Calculated properties

Compound; Symmetry; Method; Result
Eu3HgO; #221; r2SCAN+rVV10; "unscreened Drude plasma frequency ħω_p 2.92 eV; lowest plasmon frequency 8.34 eV; percentage of solar radiation absorbed by an opaque slab 50 %; luminous transmittance T_lum for a 10 nm thin film 40 %; mean interband ε″ (800–2500 nm) 23"
Co17H3Y2; #166; r2SCAN; magnetic moment 1.25 Bohr magnetons per atom